First-principles data

Within r2SCAN, HfZr$_{5}$N$_{5}$ (hafnium zirconium nitride) (C2/m) is found to have a magnetic moment of 0.0 Bohr magnetons per atom.

Nb$_{3}$Ti$_{3}$SbTe$_{13}$ (R3m) was studied in HSE06, where its computed direct band gap equals 1.01 eV.

Within HSE06, MgCs$_{2}$GeTe$_{4}$ (Fddd) is found to have a computed direct band gap of 1.66 eV and a computed band gap in the presence of spin-orbit coupling of 1.58 eV.

Within a learned potential, in random cells that it relaxed and DFT didn't, AgBaLiSiTe$_{4}$ (I$\bar{4}$) (pair: Ag Li) is found to have an E$_{ord}$ (MLIP energies, cells relaxed with the MLIP and not DFT) of -1 meV atom⁻¹.